DFT results

Within HSE06 at r²SCAN's lattice, a pair made of a nitrogen-for-oxygen substitution and a silicon-for-zirconium substitution (N_O–Si_Zr) in baddeleyite (zirconia) (C1-symmetric defect at the 4-fold O site, q = -1) is found to have an average distance between the defect Si atom and 3 neighboring O atoms of 1.668 Å and a N–Si bond length at the defect of 1.752 Å.